Calculated properties

Calculations on the reaction SiH(CH3)3* → Si(CH3)3* + H* on Ru(0001) precovered with 5.9 CH3 per nm² (1.02 nm² cell) with optB88-vdW//rev-vdW-DF2 (remark: the same calculation in rev-vdW-DF2 missed its lab check on clean surfaces' barriers; the clean surface's value is doubtful) yield a change in apparent activation energy relative to the clean surface, both measured from the gas phase of -0.03 eV. With optB88-vdW//rev-vdW-DF2, we obtain for the elementary step Rh(hfac)(CO)<sub>2</sub>* → Rh(CF<sub>3</sub>C(O)CC(CF<sub>3</sub>)O)(CO)<sub>2</sub>* + H* on Al-precovered Rh(211) (5.6 Al/nm²) (1.78 nm² cell, hfac: hexafluoroacetylacetonate) (remark: the same calculation in rev-vdW-DF2 missed its lab check on clean surfaces' barriers; the barrier may be too low, as DFT didn't follow the whole path; it binds differently on the clean surface) a change in apparent activation energy relative to the clean surface, both measured from the gas phase of -0.67 eV. With optB88-vdW//rev-vdW-DF2, we obtain for (CH<sub>3</sub>)<sub>3</sub>CNH<sub>2</sub>* → (CH<sub>3</sub>)<sub>3</sub>CNH* + H* on Cp-precovered Mo(110) (2.3 Cp/nm²) (in-plane cell area 1.75 nm²) (remark: the same calculation in rev-vdW-DF2 missed its lab check on clean surfaces' barriers; the clean surface's cell may differ in width) a change in apparent activation energy relative to the clean surface, both measured from the gas phase of 0.27 eV. Calculations on the HCOOH* → CHOH* + O* step on the (211) facet of Ir precovered with 1.6 hfac per nm² (1.82 nm² cell, hfac: hexafluoroacetylacetonate) with RPBE//rev-vdW-DF2 (remark: the clean surface's cell may differ in width) yield a change in apparent activation energy relative to the clean surface, both measured from the gas phase of -0.03 eV.